Calculated properties

At the DFT-r2SCAN level, the Na_Rb defect in alpha-rubidium azide (I4/mcm) (on 1 of 8 sublattice sites) shows a substitutional energy of 0.6 eV.

According to r2SCAN+D3(BJ)-ATM, the Ta_Se defect in CuSeO4 (copper selenate) (C2/c) (on 1 of 6 sublattice sites) has a substitutional energy of -5.7 eV.

According to DFT-r2SCAN, Hf substituting for Cu in La2Cu2O5 (Pbam) (1 in 8) (remark: doubtful) has a substitutional energy of -6.5 eV.

At the r2SCAN+D3(BJ) level, I substituting for Se (site 2 of 4) in TiMo3Se8 (P-6m2) (1 in 24) shows a substitutional energy of 1.4 eV.